Simulation summary

a (001)-oriented monoclinic Co$_3$Ta$_2$Te$_{10}$ surface [C2/m, monoclinic] (without spin polarization) was studied in r²SCAN+rVV10, where its surface energy per unit area equals 0.21 J m-2.
Within r²SCAN, a (11$\bar{2}$0)-oriented hexagonal Ba$_2$SrMgTa$_2$O$_9$ surface [P6$_3$/mmc, hexagonal] is found to have a surface energy per unit area of 1.05 J m-2.
Within r²SCAN, the (001) surface of Ba23HgSb8(BO3)8 [Cm] is found to have a surface energy per unit area of 0.51 J m-2.
The (211) surface of Sr11P6O2 [Ibam] was studied in r²SCAN (remark: perhaps lowered by a distortion), where its surface energy per unit area equals 0.70 J m-2.
The (010) surface of SrAl2C2 [Fddd] was studied in r²SCAN (remark: may be polar), where its surface energy per unit area equals 1.44 J m-2.
Within r²SCAN+rVV10, a (001)-oriented tetragonal Li$_3$TlCd$_6$In$_2$Te$_4$Se$_8$ surface [P$\bar{4}$, tetragonal] is found to have a surface energy per unit area of 0.38 J m-2.
Within r²SCAN, a (001)-oriented orthorhombic Mg$_6$GeO$_8$ surface [Cmcm, orthorhombic] is found to have a surface energy per unit area of 1.12 J m-2.
Within r²SCAN+U, a (10$\bar{1}$0)-oriented trigonal Ba$_4$Mn$_4$CrO$_4$(SO$_4$)$_7$ surface [P3, trigonal] is found to have a surface energy per unit area of 0.58 J m-2.
Within r²SCAN+rVV10, a (010)-oriented monoclinic Cs$_2$ZrSnTe$_4$ surface [P2/c, monoclinic] is found to have a surface energy per unit area of 0.29 J m-2.
a (210)-oriented orthorhombic NiIr surface [Pnma, orthorhombic] was studied in r²SCAN, where its surface energy per unit area equals 2.44 J m-2.
a (001)-oriented tetragonal LaPtN surface [P4$_2$/mmc, tetragonal] was studied in r²SCAN (remark: perhaps lowered by a distortion), where its surface energy per unit area equals 0.92 J m-2.
Within r²SCAN, the (01-13) surface of MgTi4C2N3 [P3m1] is found to have a surface energy per unit area of 1.46 J m-2.